DFT (PBE) predicts that RuCoAl2 (space group Fm-3m) (-2.4% uniaxial strain along [111]) has an a-axis length of 5.845 Å, a density of 7.121 g/cm3, a mean distance to the closest neighbouring atom of 2.475 Å, a shortest Ru–neighbor distance in the first coordination shell of 2.492 Å, a longest Ru–X distance (X = first-shell neighbor) of 2.544 Å and an average transverse strain of 0.563 %.
DFT (PBE) gives AlIn$_{5}$Sb$_{6}$ (space group Cm) (uniaxial [010] strain of -0.75%) an a-axis length of 24.18 Å, a cell parameter along the b axis of 4.616 Å, a unit-cell edge length c of 8.059 Å, a density of 5.216 g/cm3, a mean distance to the closest neighbouring atom of 2.811 Å and a shortest Sb–neighbor distance in the first coordination shell of 2.718 Å.
PBE+U gives MnSb2O4 (space group P42/mbc) an a-axis length of 8.875 Å and a unit-cell edge length c of 6.143 Å. Experimentally, it has a = 8.685, c = 5.98 Å (Pb3O4 type).
DFT (PBEsol) predicts that BaSrHfTiO6 (space group F-43m) has an a-axis length of 8.067 Å, a density of 6.925 g/cm3 and a mean distance to the closest neighbouring atom of 2.153 Å.